Simulation summary

Crystal, Symmetry, System, Method, Remark, Result
MnBi2Se2Te2, R3m, "+2% biaxial strain in the (0001) plane, other dimensions held", DFT-PBE, -, largest local spin magnetic moment μ_spin 4.396 μ_B
rhombohedral B6N5P, R32, -, PBE0@PBE, -, calculated electronic band gap 3.37 eV
monoclinic MoReTe4, Cm, -, optB88-vdW, -, softest optical mode frequency at q = 0 (negative if unstable) 82.08 cm^-1
rhombohedral Cd5S2SeTe2, R3m, -, PET-MAD-S 1.6 (machine-learned potential), -, E_f -0.68 eV atom⁻¹
marcasite FeS2, Pnnm, "+3% biaxial strain in the (001) plane, other dimensions held", WC, doubtful, m_h* (harmonic average over directions) 1.607 m₀
monoclinic NaLiGe2, C2/c, -, DFT-PBE, -, E_f 0.04 eV atom⁻¹
pyrochlore scandium pyrogermanate, -, (111) in-plane biaxial strain of -0.8%, DFT-PBEsol, -, volume per atom 10.0 Å3/atom
orthorhombic Ni3Ag2CuSn2, Pmm2, (001) in-plane biaxial strain of +1%, DFT-r2SCAN, -, a-axis length 4.214 Å; lattice parameter b 4.270 Å; unit cell dimension c 6.587 Å; density ρ 9.707 g cm⁻³; avg. NN distance r_NN 2.608 Å; shortest Ag–X distance (X in the first shell) 2.703 Å